| Formula | Symmetry | Functional | Remark | Computed bandgap energy [eV] |
|---|---|---|---|---|
| MgSe2O6F2 | P-3 | HSE06 | - | 5.91 |
| Nd₂MgNi₂ intermetallic | P4/mbm, no. 127 | r²SCAN | 4f levels left out | 0.00 |